Calculated properties

- hexagonal TaIrCo (P6$_{3}$/mmc, #194): GAM elastic constant C33 565.2 GPa, elastic constant C44 113.0 GPa, Poisson's ratio (Hill average) 0.271
- tetragonal Ba$_{4}$CaF$_{10}$ (I4/m, #87): PBEsol elastic constant C33 104.8 GPa, elastic constant C44 24.14 GPa, Poisson's ratio (Hill average) 0.322, longitudinal speed of sound in a polycrystal 4.565 km/s, transverse speed of sound in a polycrystal 2.338 km/s, elastic Debye temperature 297.7 K
- trigonal NbVInC (P$\bar{3}$m1, #164): HSE06 elastic constant C33 289.8 GPa, elastic constant C44 114.5 GPa, Poisson's ratio (Hill average) 0.226
- BeGeAs2 (I-42d): PBEsol elastic constant C33 130.1 GPa, elastic constant C44 64.50 GPa, Poisson's ratio (Hill average) 0.217, longitudinal speed of sound in a polycrystal 5.480 km/s, transverse speed of sound in a polycrystal 3.295 km/s, elastic Debye temperature 401.6 K
- trigonal Ru$_{3}$Ir$_{2}$Ni (P3m1, #156): PBEsol elastic constant C33 600.5 GPa, elastic constant C44 117.8 GPa, Poisson's ratio (Hill average) 0.294, longitudinal speed of sound in a polycrystal 5.933 km/s, transverse speed of sound in a polycrystal 3.204 km/s, elastic Debye temperature 450.6 K
- trigonal Sn$_{2}$GeBr$_{6}$ (P$\bar{3}$1m, #162): r2SCAN+rVV10 elastic constant C33 20.97 GPa, elastic constant C44 6.07 GPa, Poisson's ratio (Hill average) 0.309
- tetragonal TiRhPtZn (I$\bar{4}$m2, #119): PBEsol elastic constant C33 289.3 GPa, elastic constant C44 110.6 GPa, Poisson's ratio (Hill average) 0.323
- tetragonal Ti$_{4}$CoCu$_{3}$ (I4mm, #107): PBEsol elastic constant C33 191.5 GPa, elastic constant C44 90.27 GPa, Poisson's ratio (Hill average) 0.324, longitudinal speed of sound in a polycrystal 5.862 km/s, transverse speed of sound in a polycrystal 2.991 km/s, elastic Debye temperature 418.4 K
- TiTa2NbC4 (P4mm): PBEsol elastic constant C33 694.3 GPa, elastic constant C44 180.7 GPa, Poisson's ratio (Hill average) 0.217, longitudinal speed of sound in a polycrystal 7.602 km/s, transverse speed of sound in a polycrystal 4.572 km/s, elastic Debye temperature 682.4 K
- orthorhombic RuCoAl$_{2}$ (Cmmm, #65): PBEsol (remark: doubtful: it relaxed to a cell whose proportions differ from the given one's by over 8%) elastic constant C33 342.4 GPa, elastic constant C44 133.9 GPa, Poisson's ratio (Hill average) 0.256, longitudinal speed of sound in a polycrystal 7.072 km/s, transverse speed of sound in a polycrystal 4.052 km/s, elastic Debye temperature 580.7 K
- tetragonal germanium carbide (P4$_{2}$/mnm, #136): GFN1-xTB (tight binding) elastic constant C33 326.4 GPa, elastic constant C44 89.45 GPa, Poisson's ratio (Hill average) 0.255, Vickers hardness (empirical estimate) 13.47 GPa, longitudinal speed of sound in a polycrystal 7.112 km/s, transverse speed of sound in a polycrystal 4.081 km/s
- NiAg2Al5 (R3m): PBEsol elastic constant C33 166.3 GPa, elastic constant C44 42.23 GPa, Poisson's ratio (Hill average) 0.326, longitudinal speed of sound in a polycrystal 5.355 km/s, transverse speed of sound in a polycrystal 2.718 km/s, elastic Debye temperature 364.9 K
- tetragonal Y$_{8}$InSe$_{4}$ (I4/m, #87): PBEsol elastic constant C33 110.5 GPa, elastic constant C44 41.70 GPa, Poisson's ratio (Hill average) 0.285, longitudinal speed of sound in a polycrystal 4.441 km/s, transverse speed of sound in a polycrystal 2.435 km/s, elastic Debye temperature 271.4 K
- tetragonal La$_{2}$Ir$_{2}$Pt$_{2}$P$_{3}$ (I$\bar{4}$m2, #119): PBEsol elastic constant C33 285.4 GPa, elastic constant C44 69.07 GPa, Poisson's ratio (Hill average) 0.304, longitudinal speed of sound in a polycrystal 4.854 km/s, transverse speed of sound in a polycrystal 2.577 km/s, elastic Debye temperature 328.0 K
- tetragonal Sc$_{2}$GeSe (P4/mmm, #123): r2SCAN elastic constant C33 205.3 GPa, elastic constant C44 42.96 GPa, Poisson's ratio (Hill average) 0.255, longitudinal speed of sound in a polycrystal 5.599 km/s, transverse speed of sound in a polycrystal 3.211 km/s, elastic Debye temperature 386.7 K
- tetragonal CaCu$_{2}$Zn$_{2}$ (I4/mmm, #139): PBEsol elastic constant C33 102.3 GPa, elastic constant C44 9.65 GPa, Poisson's ratio (Hill average) 0.410, longitudinal speed of sound in a polycrystal 3.982 km/s, transverse speed of sound in a polycrystal 1.552 km/s, elastic Debye temperature 203.8 K
- rhombohedral YScCS (R3m, #160): PBEsol elastic constant C33 224.4 GPa, elastic constant C44 92.29 GPa, Poisson's ratio (Hill average) 0.218, longitudinal speed of sound in a polycrystal 7.210 km/s, transverse speed of sound in a polycrystal 4.330 km/s, elastic Debye temperature 559.7 K
- hexagonal Mo$_{4}$InGeC$_{2}$ (P$\bar{6}$m2, #187): PBEsol elastic constant C33 330.7 GPa, elastic constant C44 108.6 GPa, Poisson's ratio (Hill average) 0.301, longitudinal speed of sound in a polycrystal 6.100 km/s, transverse speed of sound in a polycrystal 3.255 km/s, elastic Debye temperature 452.4 K
- hexagonal Zr$_{3}$Ir$_{2}$AuAl$_{3}$ (P$\bar{6}$2m, #189): PBEsol elastic constant C33 184.1 GPa, elastic constant C44 96.58 GPa, Poisson's ratio (Hill average) 0.316, longitudinal speed of sound in a polycrystal 5.105 km/s, transverse speed of sound in a polycrystal 2.647 km/s, elastic Debye temperature 340.5 K
- tetragonal Ta$_{2}$Nb$_{2}$Ru (I4/mmm, #139): PBEsol elastic constant C33 355.1 GPa, elastic constant C44 80.08 GPa, Poisson's ratio (Hill average) 0.336, longitudinal speed of sound in a polycrystal 5.096 km/s, transverse speed of sound in a polycrystal 2.535 km/s, elastic Debye temperature 331.8 K
- tetragonal WMo$_{2}$Ga (P4$_{2}$/mmc, #131): r2SCAN elastic constant C33 500.9 GPa, elastic constant C44 111.3 GPa, Poisson's ratio (Hill average) 0.276, longitudinal speed of sound in a polycrystal 5.959 km/s, transverse speed of sound in a polycrystal 3.315 km/s, elastic Debye temperature 444.3 K
- tetragonal Cd$_{2}$HgZnS$_{4}$ (I$\bar{4}$2m, #121): PBEsol elastic constant C33 80.88 GPa, elastic constant C44 29.51 GPa, highest zone-centre vibration of the computed cell 302.2 cm⁻¹, Poisson's ratio (Hill average) 0.357, longitudinal speed of sound in a polycrystal 4.110 km/s, transverse speed of sound in a polycrystal 1.935 km/s
- tetragonal Mg$_{5}$La$_{4}$Y (P4/mmm, #123): PBEsol elastic constant C33 49.77 GPa, elastic constant C44 40.89 GPa, Poisson's ratio (Hill average) 0.255
- tetragonal Ca$_{3}$Zn$_{2}$Ga (P4/mmm, #123): PBEsol elastic constant C33 64.79 GPa, elastic constant C44 38.95 GPa, Poisson's ratio (Hill average) 0.220, longitudinal speed of sound in a polycrystal 4.466 km/s, transverse speed of sound in a polycrystal 2.675 km/s, elastic Debye temperature 307.2 K
- rhombohedral Zr$_{2}$W$_{2}$C$_{3}$ (R$\bar{3}$m, #166): PBEsol elastic constant C33 484.2 GPa, elastic constant C44 123.4 GPa, Poisson's ratio (Hill average) 0.279, longitudinal speed of sound in a polycrystal 6.488 km/s, transverse speed of sound in a polycrystal 3.593 km/s, elastic Debye temperature 514.6 K
- tetragonal ScAuAg (P4/nmm, #129): PBEsol elastic constant C33 216.5 GPa, elastic constant C44 55.19 GPa, Poisson's ratio (Hill average) 0.317
- HfZrNb2Si2 (I4mm): PBEsol elastic constant C33 342.9 GPa, elastic constant C44 86.97 GPa, Poisson's ratio (Hill average) 0.329
- hexagonal Re$_{3}$CdGe$_{2}$ (P6/mmm, #191): r2SCAN elastic constant C33 325.7 GPa, elastic constant C44 60.80 GPa, Poisson's ratio (Hill average) 0.308, longitudinal speed of sound in a polycrystal 4.971 km/s, transverse speed of sound in a polycrystal 2.616 km/s, elastic Debye temperature 333.1 K
- tetragonal SrIr$_{2}$Si$_{2}$ (P4/nmm, #129): PBEsol elastic constant C33 197.3 GPa, elastic constant C44 66.14 GPa, Poisson's ratio (Hill average) 0.327, longitudinal speed of sound in a polycrystal 4.775 km/s, transverse speed of sound in a polycrystal 2.421 km/s, elastic Debye temperature 312.3 K
- hexagonal Y$_{4}$SnC$_{2}$Bi (P$\bar{6}$m2, #187): PBEsol elastic constant C33 154.8 GPa, elastic constant C44 45.39 GPa, Poisson's ratio (Hill average) 0.254, longitudinal speed of sound in a polycrystal 4.741 km/s, transverse speed of sound in a polycrystal 2.723 km/s, elastic Debye temperature 321.6 K
- tetragonal Hf$_{8}$Al (I4/mmm, #139): PBEsol elastic constant C33 153.2 GPa, elastic constant C44 80.32 GPa, Poisson's ratio (Hill average) 0.289, longitudinal speed of sound in a polycrystal 3.785 km/s, transverse speed of sound in a polycrystal 2.061 km/s, elastic Debye temperature 249.1 K
- trigonal Ta$_{3}$Nb$_{4}$CN$_{6}$ (P3m1, #156): HSE06 elastic constant C33 886.6 GPa, elastic constant C44 223.5 GPa, Poisson's ratio (Hill average) 0.211